Computed values

SevenNet-l3i5 (machine-learned potential) predicts that Y4RuNi3 (space group I4/mmm) (I4/mmm order with 42% unlike pairs) has a formation enthalpy of -0.40 eV/atom.
r2SCAN predicts that Ta2O5 (space group Pbam) has an average electron effective mass of 0.73 m_0.
PBEsol gives B2Al3InN6 (space group P1) a cell volume per atom of 9.4 Å^3/atom.
PBEsol predicts that Ti2CoNiSi4 (space group Pm) has a cell volume per atom of 12.6 Å^3/atom.
r2SCAN+rVV10 gives rhombohedral WPtSe4 (space group R-3m) a cell volume per atom of 22.1 Å^3/atom.
PET-OMAD-S (machine-learned potential) gives RhCuZn4 (space group C2/m) a cell volume per atom of 13.0 Å^3/atom.
rVV10 predicts that WZrSTe3 (space group P3m1) has a Hill-averaged shear modulus G_H of 19.86 GPa, a Hill-averaged Young's modulus of 50.18 GPa, an elastic stiffness constant C11 of 81.80 GPa, an elastic stiffness constant C12 of 25.40 GPa, an elastic stiffness constant C13 of 18.24 GPa and an elastic stiffness constant C33 of 45.53 GPa.
Experimentally, CuInS2 (chalcopyrite, I-42d) has a refractive index of 2.6. PBE0 predicts that CuAu-ordered copper indium disulfide has an E_onset (α = 10 μm⁻¹) of 2.550 eV, a spectral reflectance at 589 nm of 22.57 %, an index of refraction n for 589 nm light of 2.761, an optical constant k at λ = 589 nm of 0.342, an index of refraction n for 193 nm light of 2.430 and an optical constant k at λ = 193 nm of 1.490.
rev-vdW-DF2 predicts that Ga6Te2Se3S (space group P3m1) has an elastic stiffness constant C13 of 11.52 GPa, an elastic stiffness constant C33 of 32.40 GPa, an elastic stiffness constant C44 of 10.55 GPa and a ν_VRH of 0.239.
LDA gives NiO (space group Fm-3m) (+1.6% biaxial strain in the (001) plane) (remark: not the ground state; doubtful) a strain energy of 5.101 meV/atom and a mean in-plane stress σ_∥ (positive = tensile) of 5.973 GPa.
PBEsol predicts that tetragonal PdMnN2 (space group I-42d) has a cell volume per atom of 10.9 Å^3/atom.
N12 gives monoclinic RhCs4O4 (space group C2/m) a net spin moment of 0.33 μB per atom.
r2SCAN gives orthorhombic Zn3CdSe2Te2 (space group Pmm2) a Hill-averaged shear modulus G_H of 23.36 GPa, a Hill-averaged Young's modulus of 61.23 GPa, a ν_VRH of 0.311, a longitudinal wave velocity of the polycrystalline aggregate of 3.905 km/s and a v_t (polycrystal) of 2.046 km/s.
MACE-MPA-0+D3(BJ) (machine-learned potential) predicts that BiAgSeTe (space group R-3m) (remark: without LO-TO splitting) has a highest phonon wavenumber at q = 0 (without LO–TO splitting) of 164 cm^-1.
PBEsol gives orthorhombic Al2NiCo (space group Pmma) (+2% biaxial strain in (010), no Poisson relaxation) a density of states N(E) averaged over approximately E_F ± 0.2 eV of 0.546 states/eV per atom, a strain energy of 10.39 meV/atom and a mean in-plane stress σ_∥ (positive = tensile) of 7.282 GPa.
HSE06 predicts that Mg4La2PtCd (space group Amm2) has a density of states N(E) averaged over approximately E_F ± 0.2 eV of 0.502 states/eV per atom, a Hill-averaged shear modulus G_H of 23.55 GPa, a Hill-averaged Young's modulus of 61.03 GPa, a ν_VRH of 0.295, a longitudinal wave velocity of the polycrystalline aggregate of 3.795 km/s and a v_t (polycrystal) of 2.045 km/s.